{"formula": "Sr4O(SeO3)Se2", "sg": "Pm, No. 6", "xc": "DFT (r2SCAN)", "elastic tensor component C46 [GPa]": 1.0}